DFT results

Crystal & Symmetry & Functional & Calculated least direct gap [eV] \\
\hline
columbite-type cadmium metavanadate & - & HSE & 3.74 \\
rhombohedral NaOCN (sodium cyanate) & R3m & HSE & 6.17 \\